crystal & symmetry & case & theory & remark & result \\
\hline
the transition state of the gas-phase oxidative addition RuCl2(CO)2 + CH3OH → RuH(CH3O)Cl2(CO)2 & - & singlet path & ωB97X-D3(BJ) & - & imaginary frequency ν‡ (absolute value) 941 cm-1; net charge of the first reactant fragment from Hirshfeld population analysis 0.07 e \\
N-site-doped AlN (P63mc, [Te]/([Te]+[N]) = 2.78%, N_Te = 1.3×10²¹ cm⁻³) & - & neutral dopant array, unrelaxed cell (undoped r2SCAN lattice), site symmetry m, SOC off & TASK on r²SCAN geometries & not checked against measurements & ΔE$_{CBM}$ (doped minus undoped, host cores aligned) -0.098 eV; Bloch character retained by the conduction band edge 66 %; fraction of the conduction band edge state on tellurium 0.8 %; CBM exchange splitting ΔE$_{ex}$ (minority − majority) -0.103 eV \\
O-site F dopant in amorphous InGaZnO (In/Ga/Zn = 2/1/1) & - & O site with initial bond lengths O–Ga 1.86 and 1.88 Å, O–Zn 2.10 Å, O–In 2.14 Å, Fermi level at the CBM, chemical potentials from ½F$_2$ and ½O$_2$ & HSE06 (relaxed in HSE06) & a learned potential made the glass; not checked against measurements; one site in one model; includes a lasting rearrangement of the glass & formation energy in charge state +1 -0.26 eV \\
β-Si$_3$N$_4$(10$\bar{1}$0) with NH$_2$ and NH coverages of 4.5 and 4.5 nm⁻² & - & etch step (*N)2SiF2 + HF(g) + HF(g) → (*N)SiF3 + *NH + HF(g) (HF breaking the Si-N back bond, with a second HF as the proton's relay; once the site has reacted with 1 HF), in-plane cell area of 1.32 nm² & HSE06-D3(BJ)//r²SCAN+rVV10 with a ωB97M-V cluster correction & r2SCAN+rVV10 missed its lab check on barriers; a higher saddle may lie on the way; a proton is already shared or passed in the adsorbed state & E$_a$ (from the adsorbed state) 2.07 eV \\
amorphous-phase HfOF$_2$ & - & reaction Hf(C2H5)2* + 2 F* → Hf vacancy + HfF2(C2H5)2(g) at a top Hf atom (originally bonded to 6 F), cell area 1.39 nm² & r²SCAN+rVV10 & not checked against measurements; one site of one small amorphous model & E$_{des}$ of the etch product 3.21 eV \\
the gas-phase dissociation AlBr3(thf) → AlBr2(thf) + Br & - & thf: tetrahydrofuran & CCSD(T)//ωB97X-D3(BJ) & not checked against measurements & bond cleavage energy at 0 K 4.58 eV \\
amorphous 1:3:2 indium-gallium-zinc oxide & - & O atom (bonded to 1 Ga and 3 Zn at 1.89 to 2.35 Å), non-defective cell, melt-quench realization 6 & r2SCAN meta-GGA & such values missed their lab check; a learned potential made the glass & nuclear quadrupole coupling constant C_Q of ¹⁷O 3.46 MHz; quadrupole asymmetry parameter η 0.12 \\
aqueous oxidation of the Si-Ge bond of SiH-Ge at a corner of a ten-atom cage cut from silicon and capped with H, as on a (111) face, with Si elsewhere (a cluster model of SiGe) by peracetic acid & - & 3 additional explicit water molecules, 1 M etchant, single-step oxidation & PBE0-D3(BJ)/SMD//B3LYP-D4 & this method missed its lab check; the change with temperature is unreliable; ωB97M-V's barriers for Ge and SiGe are far above those from measured etch rates & log10 of the reaction rate per bond in 1/s from the Eyring equation at 80 °C with 1 M etchant -4.4 \\
alpha-quartz SiO2 & P3221 & interstitial F, net spin 1 μB at charge 0 and 0 μB at charge -1 & HISS & such values missed their lab check & 0 K emission peak width (FWHM) for capture of a CBM electron by the 0 charge state 0.65 eV \\
CoSi & P213 & interstitial He, another low site, He next to 3 Si and 4 Co, 1.66 Å from the nearest ideal Si site & RPBE on rescaled r²SCAN geometries & not checked against measurements & energy relative to the most stable r2SCAN site (He with 2 Co and 1 Si neighbors) excluding zero-point energy -0.05 eV \\
phosphorus-substituted Al$_{0.75}$Sc$_{0.25}$N in the wurtzite structure at an anion-site concentration of 4.17% & - & unstressed, one Al$_{36}$Sc$_{12}$P$_2$N$_{46}$ SQS, uniform polarity inversion across the flat-layer hexagonal state & r²SCAN+rVV10 & not checked against measurements & switching barrier E$_b$ 188.2 meV per formula unit; ΔE between final and initial polarization states, E$_{final}$ − E$_{initial}$, with dopants kept on their original sites 37.3 meV per formula unit; half of the polarisation reversal 2P_s along the c-axis 112.0 μC cm⁻² \\
one Se atom on free-standing graphene with a four-atom hole (one C and its three neighbours) & - & - & HSE06-D3(BJ) on r²SCAN+rVV10 geometries & r2SCAN+rVV10 missed the one such barrier measured; bonds of the sheet break open; a lower site may be missing; only between two bound sites, not for getting free; partly strain, at r2SCAN+rVV10's lattice constant & penetration barrier through the sheet from the landing site 0.34 eV \\
ordered Hf$_{0.5}$Zr$_{0.5}$O$_2$ & #7 & Mg–W defect pair (MgHf–WHf), polar orthorhombic phase, Hf and Zr in alternate (001) planes, charge -2, spin 1, about C1 symmetry, nucleus: O with 1 W at 2.09 Å, 2 Zr at 2.16 to 2.25 Å and 1 Hf at 2.24 Å, 2.09 Å from the atom with the most spin & DD-PBE0 on HSE06 geometries & the sign means little, as η is near 1 & ¹⁷O C$_Q$ 1.51 MHz \\
amorphous Ga-Zn-O with Ga:Zn = 1:2 & - & O atom (of a hydroxyl; neighbours Zn at 2.00 Å (which has 4 O), Zn at 2.05 Å (4 O), Zn at 2.34 Å (5 O); H at 0.981 Å; 0.98 Å from the defect) at interstitial H (charge +1; as a hydroxyl; nearest metals Zn at 2.3 Å, Zn at 2.4 Å, Ga at 2.6 Å, Zn at 2.7 Å and Zn at 3.1 Å), convolved with a 1 eV broadening function, energies calibrated on the observed peak of ZnO & LAK with a full core hole on r²SCAN geometries & such values missed their lab check; a learned potential made the glass; includes a lasting rearrangement of the glass & O K-edge onset energy (σ = 0.25 Mb) 533.62 eV; normalized first moment of the O K-edge XAS spectrum over 528–548 eV 539.33 eV; O K-edge NEXAFS peak position (1st of 3) 536.7 eV; position of the 2nd of 3 oxygen K-edge absorption peaks 539.0 eV; O K-edge XANES peak position (peak 3 of 3) 546.4 eV \\
F/Si(100) at a coverage of 13.5 atoms/nm² (starting from the clean p(2×2) buckled-dimer surface) & - & one impact of a neutral 15 eV Ar atom, normal impact, aimed 0.1 Å from the top Si atom, perpendicular distances of the path 1.30 Å to F 0.8 Å above the top and 1.50 Å to F 0.6 Å above the top, slab temperature 0 K, depth zero at the host's highest atom, positive into the slab, negative above & r²SCAN molecular dynamics & one trajectory, not a mean & projectile nearest-neighbour distance after 75.4 fs 2.86 Å; projectile nearest-neighbour distance after 96.4 fs 3.02 Å; projectile nearest-neighbour distance after 117.4 fs 3.29 Å \\
pristine (100) face of ZrN & - & ordered monolayer of the amine C6H7N (R-NH2 → RNH2*, R = phenyl), 2-molecule cell, 3.82 molecules/nm² & BEEF-vdW on rev-vdW-DF2 geometries & not checked against measurements & ΔE$_{rxn}$ per molecule (vs uncoated surface + gas, negative if favourable) -0.75 eV; bare-substrate work function 2.71 eV \\